DFT results

| formula | case | theory | remark | segregation energy E_seg with respect to the middle of the film (negative values favor segregation) [eV per Si] |
|---|---|---|---|---|
| a free-standing (001) film of 6 cation layers cut from monoclinic (P21/c) ZrO2 | 2×1 cell, bare, doped with 1 Si for Zr per 54 Å² cell, dopants in the second cation layer | PBEsol on r²SCAN+rVV10 geometries | the same calculation in r2SCAN+rVV10 missed its lab check; the doped film is only metastable with the dopants in the middle | -0.445 |